Computed values

| compound | symmetry | system | method | remark | overall reaction energy per atom removed [eV] |
|---|---|---|---|---|---|
| 5-fold site on the ScF3(100) surface | - | reaction Sc* + 3 F* + Htfac(g) → Sc vacancy + ScF2(tfac)(g) + HF(g) (tfac = trifluoroacetylacetonate) at a top Sc atom (originally bonded to 5 F), surface area of 1.62 nm² per cell | r²SCAN+rVV10 | this method missed its lab check on which materials etch; includes a rearrangement of the surface; the vacancy's form may be peculiar to r2SCAN+rVV10 | 4.59 |
| (10-14) facet of MnCl2 | - | reaction Mn* + 2 Cl* + iPrOH(g) → Mn vacancy + MnCl(OiPr)(g) + HCl(g) at a top Mn atom (originally bonded to 5 Cl), surface area of 1.58 nm² per cell | RPBE//r²SCAN+rVV10 | r2SCAN+rVV10 missed its lab check on which materials etch | 1.86 |
| alpha-AlF3 (01-12), 5-fold coordinated site | - | reaction Al* + 3 F* + 2 Hdmae(g) → Al vacancy + AlF(dmae)2(g) + 2 HF(g) (dmae = 2-dimethylaminoethoxide) at a top Al atom (originally bonded to 5 F), surface area of 1.92 nm² per cell | r²SCAN+rVV10 | this method missed its lab check on which materials etch | 4.61 |
| amorphous ZrF4 | - | reaction Zr* + 4 F* + CH3OH(g) → Zr vacancy + ZrF3(OCH3)(g) + HF(g) at a top Zr atom (originally bonded to 6 F), surface area of 1.39 nm² per cell | rev-vdW-DF2//r²SCAN+rVV10 | r2SCAN+rVV10 missed its lab check on which materials etch; one site of one small amorphous model | 2.73 |
| 5-fold site on the FeF3(01-12) surface | - | reaction Fe* + 3 F* + Sn(acac)2(g) → Fe vacancy + FeF2(acac)(g) + SnF(acac)(g) at a top Fe atom (originally bonded to 5 F), surface area of 1.33 nm² per cell | HSE06-D3(BJ)//r²SCAN+rVV10 | r2SCAN+rVV10 missed its lab check on which materials etch | 3.13 |
| bulk solid PbF2 | Fm-3m | etch reaction PbF2(s) + 2 CH3OH(g) → Pb(OCH3)2(g) + 2 HF(g) | HSE06-D3(BJ)//r²SCAN+rVV10 | only r2SCAN+rVV10 has a lab check's verdict | 3.43 |
| BaF2(111) | - | reaction Ba* + 2 F* + 2 HCl(g) → Ba vacancy + BaCl2(g) + 2 HF(g) at a top Ba atom (originally bonded to 7 F), 1.48 nm² cell | r²SCAN+rVV10 | this method missed its lab check on which materials etch | 5.50 |
| bulk solid SnF4 | I4/mmm | etch reaction SnF4(s) + 2 C2H6(g) → SnF2(C2H5)2(g) + 2 HF(g) | HSE06-D3(BJ)//r²SCAN+rVV10 | only r2SCAN+rVV10 has a lab check's verdict | 2.56 |
| (100) facet of LiF | - | reaction Li* + F* + CF3COOH(g) → Li vacancy + Li(CF3COO)(g) + HF(g) at a top Li atom (originally bonded to 5 F), surface area of 1.18 nm² per cell | r²SCAN+rVV10 | this method missed its lab check on which materials etch | 3.53 |
| adsorbate-free NiO(100) | - | reaction Ni* + 2 HCl(g) + TMEDA(g) → Ni vacancy holding 2 H + NiCl2(TMEDA)(g) (TMEDA = tetramethylethylenediamine) at a top Ni atom (originally bonded to 5 O), surface area of 1.38 nm² per cell | r²SCAN+rVV10 | not checked against measurements | -1.81 |
| fluorinated bixbyite Y2O3(111), with 3.1 F per nm² | - | reaction Y* + 3 F* + Si(CH3)3(OCH3)(g) → Y vacancy + YF2(OCH3)(g) + SiF(CH3)3(g) at a top Y atom (originally bonded to 3 O and 3 F), 1.94 nm² cell | r²SCAN+rVV10 | this method missed its lab check on which materials etch | 8.76 |
| GaF3(01-12) carrying one additional GaF3 formula unit | - | reaction Ga* + 3 F* + 2 HI(g) → GaFI2(g) + 2 HF(g) at the added Ga atom (originally bonded to 6 F), surface area of 2.01 nm² per cell | ωB97M-V//r²SCAN+rVV10 | r2SCAN+rVV10 missed its lab check on which materials etch | 1.60 |